Calculated properties

Q: What does HISS give for an O dangling bond (backed by one Si) with added H near the interface of amorphous SiO2 on monolayer MoS2 (0.8 Å into the amorphous SiO2 from interface 2) (remark: one site in one model; shallow levels aren't counted; a lower structure may be missing)?
A: The charge state of lowest formation energy for EF from Ev to Ec of monolayer MoS2 is 0.00 e.